interstitial Mg in fluorinated silica glass (SiOF) containing 7% F, total charge +2, sample mean over the set of cells by r2SCAN+rVV10 on r2SCAN geometries (remark: not checked against measurements; the glass is a bond-switching model) → activation barrier for moving 10 Å from the ground-state site 1.21 eV
amorphous HfO2 surface with OH at an areal density of 6.7 nm⁻², F atom (bonded to Si, and to Hf of the surface) of intact adsorbed SiF4, adsorbed at an areal density of 0.84/nm² by HSE06 ΔSCF on r2SCAN+rVV10 geometries (remark: its lab check passed, but had no case like this; one small patch, and a learned potential made the glass) → E_B(F 1s) (adsorbate-free surface E_vac = 0, calibrated to one experimental line) 690.15 eV
low-density a-InGaZnO4 (ρ = 5.24 g/cm³), O atom (neighbours Zn at 1.91 Å (which has 3 O), In at 2.06 Å (4 O), In at 2.29 Å (6 O); 1.98 Å from the defect) with the most spin in its sphere at an O vacancy holding one H (charge 0; as H on metal; the missing O was bonded to 1 In and 2 Zn; nearest metals Zn at 1.8 Å, In at 1.9 Å, Zn at 2.1 Å, Zn at 2.5 Å and Zn at 3.2 Å) by r2SCAN (remark: a learned potential made the glass; this form is never the stable one in HSE06) → spin-up minus spin-down s-electron count in the atomic PAW sphere 0.008 electrons, atomic p spin population (PAW sphere) 0.125 electrons
the reaction SiFI* → SiI* + F* on Ni/Si-terminated NiSi(111) by harmonic transition-state theory on RPBE//rev-vdW-DF2 (remark: the surface itself rearranges; an adsorbate has partly split) → base-10 logarithm of the forward reaction rate constant in s⁻¹ at 200 °C 4.5, base-10 logarithm of the forward reaction rate constant in s⁻¹ at 300 °C 5.9, base-10 logarithm of the forward reaction rate constant in s⁻¹ at 400 °C 6.9
crystalline W(C5H5)(CO)3H, 4 formula units per primitive cell of the P21/c molecular crystal by rev-vdW-DF2 (remark: this method missed its lab check on differences between like compounds) → zero-point energy difference (gas − solid) -2.6 kJ mol⁻¹
Si(100)-(2×1), with one H on each dimer atom, O atom (in C2H5O; bonded to C, and to Si of the surface) of reacted MeCHO (turned into C2H5O (with H from the slab, on Si)), coverage 0.85 per nm² by PBEsol ΔSCF on r2SCAN+rVV10 geometries (remark: not checked against measurements; other products may be lower) → core-level O 1s binding-energy shift (relative to O bonded to C in gaseous MeCHO) -2.27 eV
CHC(C)O* → CCO* + CH* on Cu(111) by harmonic transition-state theory on RPBE//rev-vdW-DF2 (remark: a lower path, on which other bonds change too, may exist) → base-10 logarithm of the forward reaction rate constant in s⁻¹ at 200 °C 7.8, base-10 logarithm of the forward reaction rate constant in s⁻¹ at 300 °C 8.8, base-10 logarithm of the forward reaction rate constant in s⁻¹ at 400 °C 9.5, lg(k_rev/s⁻¹) at 300 °C, site-normalised, unit coverages 0.4
CHC* → CH* + C* on the Si-terminated C49-TiSi2(021) surface (a < c < b) by harmonic transition-state theory on optB88-vdW//rev-vdW-DF2 (remark: the same calculation in rev-vdW-DF2 missed its lab check on barriers) → base-10 logarithm of the forward reaction rate constant in s⁻¹ at 200 °C 4.8, base-10 logarithm of the forward reaction rate constant in s⁻¹ at 300 °C 6.2, base-10 logarithm of the forward reaction rate constant in s⁻¹ at 400 °C 7.2, lg(k_rev/s⁻¹) at 300 °C, site-normalised, unit coverages -0.5